## a-SiO₂ (4.1 OH/nm²), band of the antisymmetric deformation of CH3 bonded to C (mixed with the scissor of CH2 bonded to two C; 2 modes per cell) at the reacting site before the step O-H* + O-Si(nPr)Cl2* → (O)2Si(nPr)Cl* + HCl (earlier: Si(nPr)Cl3 binds at O-H and loses Cl as HCl), in-plane cell area of 1.5 nm²
DFT-PBEsol results
remark: not checked against measurements; one small patch, and a learned potential made the glass
out-of-plane IR intensity per cell: 2.5 km/mol